Computed values

Calculations on NiCo3Ge3Si [R3] (-2.4% biaxial strain in the (10-10) plane) with HSE12s yield a density of states within about 0.2 eV of the Fermi energy of 0.257 states/eV per atom, an elastic strain energy of 15.40 meV/atom and a half-trace of the in-plane stress tensor (compression negative) of -9.304 GPa. Calculations on Ti4W5 [P-3m1] with r2SCAN yield a density of states within about 0.2 eV of the Fermi energy of 1.177 states/eV per atom. Calculations on Ru3RhNiAl5 [P4mm] with r2SCAN+rVV10 (remark: doubtful) yield a density of states within about 0.2 eV of the Fermi energy of 0.459 states/eV per atom. Calculations on Ru2CoAgAl6 [Amm2] (at 15 GPa) with r2SCAN+SOC yield a density of states within about 0.2 eV of the Fermi energy of 0.335 states/eV per atom. With MN15-L, we obtain for Ag5CuO2Te [P4/mmm] (on the lattice of Na5CuO2Te) a density of states within about 0.2 eV of the Fermi energy of 0.197 states/eV per atom. Calculations on Sr2Cu3O5 [Immm] (-0.75% biaxial strain in the (001) plane) with r2SCAN yield a density of states within about 0.2 eV of the Fermi energy of 0.372 states/eV per atom and a half-trace of the in-plane stress tensor (compression negative) of -1.676 GPa. With r2SCAN, we obtain for Sn4P5 [C2/m] a density of states within about 0.2 eV of the Fermi energy of 0.378 states/eV per atom. Calculations on WAl3 [I4/mmm] with LAK yield a density of states within about 0.2 eV of the Fermi energy of 0.584 states/eV per atom and an average band velocity magnitude at EF of 4.476 10⁵ m/s.